unsupported 8-cation-layer ZrO2 (-101) slab cleaved from the monoclinic P21/c phase, 5 H2O adsorbed on each surface per 35 Å² cell / r²SCAN+rVV10 (remark: not checked against measurements; some molecules are loosely bound and turn easily; sensitive to the arrangement of H) / absolute vacuum-level difference between the two surfaces: 0.00 eV / IE shift vs. bare film (from bulk Ev, avg. of both faces): -0.43 eV